HSE06+BSE predicts that K2MgH3F (Immm) (at 4.5 GPa) has a binding energy of the lowest direct exciton of 0.796 eV, an energy of the lowest bright exciton of 4.492 eV and a refractive index at 589 nm with excitons of 1.881. HSE06+BSE gives BiCaO2Cl (P2_1/m) a binding energy of the lowest direct exciton of 0.664 eV, an energy of the lowest bright exciton of 4.214 eV and a refractive index at 589 nm with excitons of 2.179. HSE06+BSE predicts that TaLaO4 (C2/m) (remark: doubtful) has a binding energy of the lowest direct exciton of 0.841 eV, an energy of the lowest bright exciton of 4.855 eV and a refractive index at 589 nm with excitons of 2.079. HSE06+BSE predicts that ZnMnBaF6 (P312) has a binding energy of the lowest direct exciton of 1.698 eV and a refractive index at 589 nm with excitons of 1.476.